r2SCAN ΔSCF on r2SCAN+rVV10 geometries predicts that a surface Hf atom (bonded to 6 O, and to O of the adsorbate; 1.3 Å below the adsorbate-free surface's top heavy atom) beside intact adsorbed EtOH on bare monoclinic HfO2(-111) (coverage 0.76 per nm²) (remark: its lab check passed, but had no case like this; its calibration, in a metal, may not carry over; less sure for a transition metal in a compound) has a binding energy E_b of the hafnium 4f7/2 level with respect to the vacuum level of the surface without adsorbates (calibrated to one measured line) of 21.64 eV.